Calculated properties

At the HSE06 level, BeSnP2 (space group I-42d) shows a computed band-gap energy of 1.62 eV.
According to r²SCANh, chalcopyrite-type LiPN2 (remark: without LO-TO splitting) has a highest-frequency Γ mode without LO–TO splitting of 1082 cm-1.